{"formula": "ferroelectric orthorhombic HfO2", "case": "Si-Y pair (Si(Hf)–Y(Hf)), charge 0, spin 1/2, about C1 symmetry", "xc": "r2SCAN on HSE06 geometries", "remark": "a lower, rearranged state exists; the electron may be partly the host's own", "net spin magnetization summed over all Hf sites [electrons]": -0.03, "net spin magnetization summed over all O sites [electrons]": 1.03, "net spin magnetization summed over all Si sites [electrons]": 0.00, "net spin magnetization summed over all Y sites [electrons]": 0.00}